Computed values

r²SCAN predicts that a Ga atom (bonded to 4 O; 3.94 Å from the defect) at interstitial H (charge +1; as a hydroxyl; nearest metals Ga at 2.3 Å, Zn at 2.5 Å, Zn at 2.5 Å, Ga at 2.9 Å and Ga at 3.1 Å) in amorphous Ga-Zn-O with Ga:Zn = 2:1 (remark: such values missed their lab check; a learned potential made the glass) has a C_Q(⁷¹Ga) of 11.1 MHz and an electric field gradient asymmetry parameter of 0.67.